- an adatom of Y on free-standing monolayer 2H-WS2: r2SCAN+rVV10+SOC (remark: such values missed their lab check) transition level above valence band (+2/+1) -0.05 eV, transition level below conduction band (+2/+1) 1.77 eV, transition level relative to the vacuum level (+2/+1) -5.78 eV
- MgO (Fm-3m), Ti on Mg's site: G0W0 from r2SCAN + r2SCAN relaxation energies (remark: less sure for a partly filled d or f shell; the host's gap may be too narrow; not converged with the cell's size; not checked against measurements) transition level above valence band (+2/+1) 3.75 eV
- In1 N1, Si-on-In substitution: DD-RSH-CAM + a hydrogenic model with r2SCAN's band mass (remark: an unsure finite-size correction; this method missed its lab check) transition level above valence band (+1/0) 0.68 eV, transition level below conduction band (+1/0) 0.00 eV
- alpha-quartz SiO2, F-on-O substitution next to an O vacancy defect, ground-state structure at each charge state q: DD-r2SCAN (remark: its two charges lie on unlike sites or axes; not checked against measurements) transition level above valence band (0/-1) 7.36 eV, pressure coefficient of the transition level's height above the valence band (0/-1) -82 meV/GPa, pressure coefficient of the transition level's depth below the conduction band (0/-1) 211 meV/GPa
- diamond cubic Si (Fd-3m), Sb on Si's site next to interstitial H, net spin 0 μB at charge +2 and 1 μB at charge +1: r²SCAN (remark: one charge is never the lowest (negative U); the pair isn't bound at some charges; this method missed its lab check) transition level above valence band (+2/+1) 0.34 eV, transition level below conduction band (+2/+1) 0.43 eV
- beta-Si3N4 (P6_3/m), C-on-Si substitution next to H at an interstitial site, total magnetic moment 0 μB for q = -1 and 1 μB for q = -2: HISS (remark: it has rearranged away from the named sites; one charge is never the lowest (negative U); this method missed its lab check) transition level above valence band (-1/-2) 5.33 eV, transition level below conduction band (-1/-2) 1.30 eV
- nitrogen-on-oxygen substitutional defect in InGaZnO4 (amorphous, 270 K/ps cooling), O site coordinated by one Ga (1.84 Å), two Zn (1.98, 2.15 Å) and one In (2.20 Å) in the pristine host: r²SCAN (remark: a learned potential made the glass; not checked against measurements, and a related check on crystals missed; one site in one model) transition level above valence band (+1/-1) 0.48 eV
- ordered Ga0.125Al0.875N (Cm), B at an interstitial site, ordered alloy: r2SCAN with HSE06 band edges (remark: a lower state may be missing; the host's gap may be too narrow) transition level above valence band (+2/+1) 2.93 eV, transition level below conduction band (+2/+1) 2.30 eV, transition level above valence band (+1/0) 3.52 eV, transition level below conduction band (+1/0) 1.70 eV, transition level above valence band (0/-1) 4.08 eV, transition level below conduction band (0/-1) 1.15 eV
- ordered Ge0.25Si0.75 (P-4m2), I-on-Ge substitution, ordered alloy: HSE (remark: this method missed its lab check) transition level above valence band (+1/0) 0.83 eV, transition level below conduction band (+1/0) 0.10 eV
- ceria (CeO2), As-on-O substitution: DD-RSH-CAM (remark: r2SCAN misplaces the host's 4f levels; a lower state may be missing; this method missed its lab check) transition level above valence band (+3/+1) 3.33 eV, transition level below conduction band (+3/+1) 1.80 eV
- Au_Se in free-standing monolayer 2H-WSe2: r2SCAN+rVV10 (remark: such values missed their lab check) transition level above valence band (+1/0) 0.61 eV, transition level below conduction band (+1/0) 1.10 eV, transition level relative to the vacuum level (+1/0) -4.74 eV, transition level above valence band (0/-1) 1.54 eV, transition level below conduction band (0/-1) 0.16 eV, transition level relative to the vacuum level (0/-1) -3.80 eV
- an extra Co atom in amorphous Al2O3, mean over cells' lowest sites: r2SCAN+rVV10 on r2SCAN geometries (remark: not checked against measurements; a learned potential made the glass) transition level above valence band (+2/+1) 2.52 eV, transition level above valence band (+1/-1) 3.60 eV
- monoclinic HfO2, Se-on-O substitution, on O bonded to 4 Hf at 2.20 Å on average, magnetization 1 μB per cell at charge +5 and 0 μB per cell at charge +4: r²SCAN (remark: it has rearranged away from the named sites; one charge is never the lowest (negative U); an unsure charge correction; one charge would lose its carrier to a band; the host itself traps this carrier about as well; this method missed its lab check) transition level above valence band (+5/+4) -0.50 eV, transition level below conduction band (+5/+4) 5.09 eV
- ordered Hf0.5Zr0.5O2 (P-1), P-on-Zr substitution, ordered alloy: r2SCAN with HSE06 band edges (remark: the host's gap may be too narrow; this method missed its lab check) transition level above valence band (+1/-1) 3.10 eV, transition level below conduction band (+1/-1) 2.28 eV
- Rh_Mo in free-standing monolayer 2H-MoS2: dielectric-dependent range-separated hybrid r2SCAN (remark: such values missed their lab check) transition level above valence band (+2/+1) 0.15 eV, transition level below conduction band (+2/+1) 2.61 eV, transition level relative to the vacuum level (+2/+1) -6.51 eV, transition level above valence band (+1/0) 1.07 eV, transition level below conduction band (+1/0) 1.68 eV, transition level relative to the vacuum level (+1/0) -5.59 eV
- corundum (Al2O3), Al vacancy defect, ground-state structure at each charge state q: HSEsol (remark: not checked against measurements) transition level above valence band (-1/-2) 1.61 eV, pressure coefficient of the transition level's height above the valence band (-1/-2) 3 meV/GPa, pressure coefficient of the transition level's depth below the conduction band (-1/-2) 47 meV/GPa
- monoclinic ZrO2 (P2_1/c), As at an interstitial site: G0W0 from r2SCAN + r2SCAN relaxation energies (remark: a lower state may be missing; the host's gap may be too narrow; not converged with the cell's size; not checked against measurements) transition level above valence band (-1/-3) 4.33 eV
- zinc blende CdS, P-on-Cd substitution: DD-RSH-CAM transition level above valence band (+3/+1) 1.35 eV, transition level below conduction band (+3/+1) 1.33 eV
- cubic Dy2O3, N-on-O substitution: G0W0 from r2SCAN + r2SCAN relaxation energies (remark: the host's gap may be too narrow; not converged with the cell's size; not checked against measurements; 4f levels left out) transition level above valence band (0/-1) 2.60 eV
- wurtzite AlN (P63mc), Ti on Al's site next to interstitial H, in its lowest form at each charge: DD-r2SCAN (remark: not checked against measurements) transition level above valence band (0/-1) 4.58 eV, pressure coefficient of the transition level's height above the valence band (0/-1) 19 meV/GPa, pressure coefficient of the transition level's depth below the conduction band (0/-1) 25 meV/GPa
- Cd1 Te1, Au-on-Cd substitution: r2SCAN+rVV10 with HSE06 band edges + a polaron self-interaction correction (remark: spin-orbit coupling matters here, and is left out; less sure for a partly filled d or f shell; may be too deep; this method missed its lab check) transition level above valence band (0/-1) 0.56 eV, transition level below conduction band (0/-1) 1.01 eV; vs measured: Cd1 Te1 (F-43m): defect level above the valence band 263 meV (for Au, acceptor, substitutional on Cd site, photoluminescence)
- wurtzite GaN (P63mc), Li on Ga's site next to O on N's site, in its lowest form at each charge: r²SCAN (remark: not checked against measurements) transition level above valence band (0/-1) 0.30 eV, pressure coefficient of the transition level's height above the valence band (0/-1) -4 meV/GPa, pressure coefficient of the transition level's depth below the conduction band (0/-1) 40 meV/GPa
- α-Ga2O3 (R-3c), As on O's site: r2SCAN with HSE06 band edges (remark: the host's gap may be too narrow; this method missed its lab check) transition level above valence band (+1/-1) 3.37 eV, transition level below conduction band (+1/-1) 1.27 eV
- ferroelectric LiTaO3 (R3c), H-on-O substitution: DD-RSH-CAM (remark: this method missed its lab check) transition level above valence band (+1/0) 5.72 eV, transition level below conduction band (+1/0) 0.90 eV